At the PBEsol ΔSCF on r2SCAN+rVV10 geometries level, a surface Al atom (bonded to F and 3 O, and to C of the adsorbate; 1.5 Å below the adsorbate-free surface's top heavy atom) beside intact adsorbed GaMe3 on amorphous Al2O3 surface with F at an areal density of 7.2 atoms/nm² (areal coverage of 0.90 per square nanometer) (remark: its lab check passed, but had no case like this; one small patch, and a learned potential made the glass; the surface is metastable, as it has a lower form; its calibration, in a metal, may not carry over; at best metastable, as a reacted form is lower; a bond of the surface opens) shows an Al 2p3/2 core-electron binding energy (CEBE) from the adsorbate-free substrate's vacuum level on a scale anchored to one measured line of 81.59 eV.